formula & space group & case & theory & remark & result \\
\hline
the reaction CH3NC(CH3)N* → CH3NC(CH2)N* + H* on Al-terminated RuAl(100) & - & - & harmonic transition-state theory on r²SCAN+rVV10//rev-vdW-DF2 & the same calculation in rev-vdW-DF2 missed its lab check on barriers; the program warned about an electronic state & 200 °C forward rate constant, log10(k/s⁻¹) 0.2; 300 °C forward rate constant, log10(k/s⁻¹) 2.2; 400 °C forward rate constant, log10(k/s⁻¹) 3.7 \\
phosphosilicate glass with one P to eight Si (modelled as Si32P4O74) & - & reaction P=O + HF → P(F)-OH of one molecule with one P=O bond, at one 1.45 Å bond picked for a low product, with the attacked P bonded to 4 O, and the double bond's O to 1 P & r²SCAN+rVV10 & the glass is a bond-switching model & zero-point energy correction to the pre-reaction complex energy (relative to the free gas and the empty glass) 0.08 eV; zero-point energy correction to the transition-state energy relative to the free gas and the empty glass 0.04 eV; reaction-energy zero-point correction ΔZPE (free gas and pristine glass as reference) 0.13 eV \\
TaC & Fm$\bar{3}$m & Si randomly substituted for Ta, 12.0 per 100 lattice sites, or 24% of the Ta sites & GGA-PBEsol & - & typical nearest-neighbor distance d(Si–Si) 2.97 Å; typical separation of Si from its nearest Ta neighbour 3.05 Å; typical separation of Si from its nearest C neighbour 2.02 Å; typical nearest-neighbor distance d(Ta–Ta) 3.05 Å; typical separation of Ta from its nearest C neighbour 2.17 Å; typical nearest-neighbor distance d(C–C) 2.90 Å \\
CCHCHCHCCH$_2$CH$_2$CO + O → CCHCHCHCCHCH$_2$CO + OH reaction with all species adsorbed on Rh(111) & - & - & rev-vdW-DF2 & - & TS C···H distance (bond cleavage) 1.50 Å; H···O distance in the TS geometry (bond making) 1.16 Å; abs(ν$_{imag}$) at the TS, rigid slab 1259 cm-1; net adsorbate charge at the transition state from Bader analysis -1.30 e; ΔZPE‡ (forward) -0.18 eV \\
clean (100) facet of MgO & - & etch step F2(g) → F (on 1 Mg and 1 O) + F (on 1 Mg) (F2 breaking its F-F bond), 1.41 nm² cell & r²SCAN+rVV10 & - & vacuum-referenced highest occupied eigenvalue of the slab prior to the step -5.47 eV; slab LUMO energy vs. vacuum before the reaction step -1.40 eV; change in surface-normal dipole per cell with products adsorbed vs. the pre-reaction surface (outward positive) -0.70 e Å \\
amorphous Ga-Zn oxide (Ga:Zn = 1:1) & - & O atom (bonded to 3 Ga; 3.28 Å from the defect) at an O vacancy (charge +2; the missing O was bonded to 1 Ga and 2 Zn; nearest metals Ga at 1.8 Å, Zn at 2.1 Å, Zn at 2.2 Å, Ga at 3.2 Å and Zn at 3.5 Å) & HSE06 on r²SCAN geometries & such values missed their lab check; a learned potential made the glass & electric quadrupole coupling constant C_Q of the O-17 nucleus 4.42 MHz \\
gas-phase dissociative electron attachment e⁻ + CF3C≡CF → CF3⁻ + C2F & - & parent molecule: tetrafluoropropyne & ωB97M-V//ωB97X-D3(BJ) & not checked against measurements & 0 K thermochemical threshold energy 3.53 eV \\
Si & - & substitutional tellurium ($\mathrm{Te_{Si}}$), charge 0, atom: Te with 4 Si at 2.64 to 2.68 Å, part of the defect & r²SCAN ΔSCF & such values missed their lab check, which had only other elements; one k-point can split like atoms by about 0.3 eV & initial-state Te 3d binding-energy shift with respect to the Te_Si defect with charge +2 -1.06 eV \\
extra Co atom in porous organosilicate dielectric (SiCOH) with 2 CH3 : 3 Si & - & charge 0, mean over cells' lowest sites & r²SCAN & not checked against measurements; the glass is a bond-switching model & solution energy with respect to elemental bulk Co 3.37 eV; solution energy relative to an isolated Co atom -1.26 eV \\
surface reaction SiH$_2$N(C(CH$_3$)(NCH(CH$_3$)$_2$))(CH(CH$_3$)$_2$)(ads) → SiHN(C(CH$_3$)(NCH(CH$_3$)$_2$))(CH(CH$_3$)$_2$)(ads) + H(ads) on NiSi$_2$(111) (Si termination) & - & - & rev-vdW-DF2 & not checked against measurements & energy of reaction with all species adsorbed separately 0.03 eV \\
Mo(CO)(NO)(a) → Mo(NO)(a) + CO(a) on the molybdenum (110) surface & - & - & harmonic transition-state theory on rev-vdW-DF2 & this method missed its lab check on barriers; a ligand is bound by another atom than usual & log10 of the backward rate constant in site⁻¹ s⁻¹ at 300 °C and unit coverages 7.2 \\
tetragonal (P42/nmc) Hf0.25Zr0.75O2 with Sr on 3.12% of the cation sites and compensating vacancies on 1.56% of the O sites & - & stress-free, one quasi-random Zr24Hf7SrO63 cell & r²SCAN+rVV10 & not checked against measurements; the tetragonal cell is distorted, and is tetragonal only on average & bulk modulus (Voigt–Reuss–Hill average) 181 GPa; shear modulus (Voigt–Reuss–Hill average) 50 GPa \\
rutile SnO$_2$ & - & bismuth at the tin position ($\mathrm{Bi_{Sn}}$), charge +1, atom: Sn with 6 O at 2.05 to 2.09 Å, 3.2 Å from the defect & PBEsol ΔSCF on r²SCAN geometries & such values missed their lab check, which had only other elements & Sn 3d binding energy shift with respect to the pristine bulk 0.39 eV \\
adsorbate-free AlN(10$\bar{1}$0) & - & ordered monolayer of the thiol C18H38S (R-SH → RS* + H*, R = octadecyl, H* on a surface anion), 2.59 molecules per nm², 2 per cell & optB88-vdW on rev-vdW-DF2 geometries & this kind of calculation missed its lab check; such changes were mostly too negative & surface-dipole contribution to the work function change on coating (vacuum-level step, no band bending) -0.69 eV \\
Y-doped polar orthorhombic Hf$_{0.5}$Zr$_{0.5}$O$_2$ (Pca2₁) with Y on 6.25% of cation sites and charge-compensating vacancies on 1.56% of O sites & - & (001) film at +3% biaxial strain, one quasi-random Hf15Zr15Y2O63 cell & r²SCAN+rVV10 & - & volume per cation site 35.33 Å^3; mean displacement of the anions along the polar axis from the cubic fluorite positions 0.233 Å; average in-plane stress (positive = tensile, negative = compressive) 11.0 GPa \\
amorphous phase of In-Ga-Zn-O with 1:3:2 cation stoichiometry & - & O atom (bonded to 1 In, 1 Ga and 1 Zn; 3.07 Å from the defect) at an O vacancy holding one H (charge +1; as H on metal; the missing O was bonded to 1 In, 1 Ga and 1 Zn; nearest metals Zn at 1.7 Å, Ga at 2.0 Å, In at 2.6 Å, Ga at 3.1 Å and Ga at 3.2 Å) & r²SCAN & such values missed their lab check; a learned potential made the glass & electric quadrupole coupling constant C_Q of the O-17 nucleus 5.05 MHz; EFG asymmetry parameter η 0.51 \\
CuAl$_2$ & I4/mcm & argon diffusing interstitially, in the fastest direction, along [001] & r²SCAN + harmonic transition-state theory & not checked against measurements; the small cell strains the interstitial, raising its energy; the small cell strains the saddle, raising its energy; one saddle of the network is mostly a move of host atoms, with an assumed prefactor; most of the impurity would be trapped at vacancies, so a measured diffusivity would be lower & log10 of the diffusion coefficient in m²/s at 100 °C -11.1; log10 of the diffusion coefficient in m²/s at 400 °C -9.3; log10 of the diffusion coefficient in m²/s at 800 °C -8.5; Arrhenius activation energy E$_a$ of diffusion at 400 °C 0.29 eV; log10 D$_0$ (D$_0$ in m²/s, T = 400 °C) -7.1 \\
gas-phase ion-pair formation e⁻ + SiH3(CH2tBu) → SiH3⁻ + CH2tBu⁺ (rearranged) + e⁻ & - & - & r²SCAN-D4//ωB97X-D3(BJ) & not checked against measurements & 0 K thermochemical threshold energy 8.48 eV \\
hydroxylated monoclinic ZrO2(-111), with 4.5 bridging OH per nm² & - & reaction O-H* + Hf(NMe2)4 → O-Hf(NMe2)3* + HNMe2 (Hf(NMe2)4 = tetrakis(dimethylamido)hafnium) at a full inhibitor layer of (dimethylamino)trimethylsilane (bound by SiMe3(NMe2) + H* → SiC3H9* + C2H7N; 3.0 per nm²), less one molecule per cell,, 1.33 nm² cell & r²SCAN+rVV10 & not checked against measurements & E$_{TS}$ relative to the separated reactants -0.41 eV; activation energy E$_a$ referenced to the adsorbed state 0.46 eV; ΔE$_{TS}$, inhibited minus uninhibited surface, each at its best site 2.07 eV; ΔE$_{rxn}$ (separated reactants → adsorbed products) -1.17 eV; reaction energy from the separated reactants to the separated products -1.17 eV \\
1,2,4-triazole adsorbed on amorphous SiO2 with 4.1 Si-CH3 per nm² & - & coverage 0.69 per nm², intact & r²SCAN+rVV10 & one small patch, and a learned potential made the glass & deformation energy of the surface 0.09 eV; ΔE$_{def}$ of the adsorbate 0.01 eV; adsorbate-slab interaction energy, excluding deformation energies -0.85 eV; ΔE$_c$,nl on adsorption (nonlocal dispersion term) -0.46 eV \\
Ta-substituted orthorhombic Pca2_1 ZrO$_2$ (Ta on 12.5% of cation sites) compensated by vacancies on 3.12% of cation sites & - & stress-free, one quasi-random Zr27Ta4O64 cell, uniform polarization reversal through the tetragonal structure & r²SCAN+rVV10 & not checked against measurements & switching barrier E$_b$ 42.3 meV per formula unit; end-point energy difference of the switching path (final minus initial) at fixed dopant arrangement 8.4 meV per formula unit; spontaneous polarization P$_s$ (half the switched charge along c) 55.2 μC/cm2 \\
BAs & F$\bar{4}$3m & anti-phase boundary on the (110) plane, after sliding sideways from the ideal structure, under 3% tensile strain along the plane's normal, counting the work against that constant stress & LDA on r²SCAN geometries & not checked against measurements & fault energy per unit area 292 mJ/m² \\
SiO$_2$/Si$_{0.75}$Ge$_{0.25}$(110) stack with the Si$_{0.75}$Ge$_{0.25}$ coherently strained to silicon & - & O atom (bonded to 2 Si at 1.61 Å with an angle of 142°; 4.1 Å from the defect's centre; 3.6 Å into the amorphous SiO2 from the interface) at a Si dangling bond (backed by three O) (charge 0; spin moment 1 μB; 4.3 Å into the amorphous SiO2 from the interface) in a stack & PBEsol ΔSCF on HSE06 geometries & atoms' shifts narrowly missed their lab check; one small model of the interface & O 1s ΔBE, initial-state part (with defect minus without, same atom) 0.00 eV; core-hole screening contribution to the O 1s shift with respect to the same atom in the absence of the defect 0.00 eV \\
amorphous phase of In-Ga-Zn-O with 1:3:6 cation stoichiometry & - & O atom (bonded to 1 In and 4 Zn; to 4 Zn without the defect; 2.93 Å from the defect) at an O vacancy (charge +2; the missing O was bonded to 2 Ga and 1 Zn; nearest metals Ga at 1.8 Å, Zn at 2.0 Å, Ga at 2.7 Å, Zn at 3.0 Å and Zn at 3.5 Å) & r²SCAN & not checked against measurements; a learned potential made the glass; includes a lasting rearrangement of the glass; without the cell's charged background, about 0.2 eV higher per unit of positive charge; with the core hole its sign may differ & ΔE$_B$(O 1s, initial state) with respect to the pristine-film O average 0.03 eV; change in the atom's initial-state O 1s binding energy on introducing the defect 0.07 eV \\